| Formula | Symmetry | Case | Functional | E_ads(H) on an anion [eV] |
|---|---|---|---|---|
| Sc2MoO6 | P4_2/mnm, no. 136 | (1 1 0) face | DFT-r2SCAN | -0.49 |